Computed values

Task: estimate the r2SCAN+rVV10 and HSE06 result for Mg4MnTe4Se in I-4.
Answer: largest longitudinal e 0.17 C/m², largest longitudinal d 4.4 pC/N, largest shear d 7.6 pC/N, size of hydrostatic d 0.0 pC/N, largest longitudinal g 66.2 mV m/N and largest thickness coupling k2 0.6 %